| Formula | Symmetry | Case | Method | Heat of formation [eV atom⁻¹] |
|---|---|---|---|---|
| CrTiF5 | C2/c | - | r²SCAN+rVV10 | -3.25 |
| Sc3Co2NiC3 | Cccm | no spin | r2SCAN | -0.38 |